Computed values

1. Al2FeSi (P63/mmc, no. 194): PET-OMat-S (machine-learned potential) lowest optical phonon frequency at Γ (imaginary shown as negative) 144.1 cm-1
2. ZrMoSi (Fmmm): PET-OMAD-S (machine-learned potential) lowest optical phonon frequency at Γ (imaginary shown as negative) 137.3 cm-1
3. Ge4SSe4Sn (R3m, no. 160), [0001] axis strained uniaxially by -2%: r²SCAN lowest optical phonon frequency at Γ (imaginary shown as negative) 37.14 cm-1
4. Hf2InN (R3m, no. 160): PBEsol lowest optical phonon frequency at Γ (imaginary shown as negative) 78.78 cm-1, ρph(300 K) in the ab plane 18.57 μΩ·cm, phonon contribution to the c-axis resistivity at 300 K 44.28 μΩ·cm, λe-ph 0.325, electronic mean free path ℓ at 300 K 7.705 nm
5. PbS2Sn (Amm2, no. 38): r²SCAN+rVV10 lowest optical phonon frequency at Γ (imaginary shown as negative) -91.75 cm-1
6. Nb3Te4 (P63/m, no. 176): PET-MAD-S 1.6 (machine-learned potential) lowest optical phonon frequency at Γ (imaginary shown as negative) 49.10 cm-1
7. AlCo3W2 (Cmmm, no. 65), (001) plane strained biaxially by -2.4%: PBEsol lowest optical phonon frequency at Γ (imaginary shown as negative) 66.70 cm-1
8. Al2Mn3Sn (P-3m1, no. 164): PBEsol lowest optical phonon frequency at Γ (imaginary shown as negative) 113.3 cm-1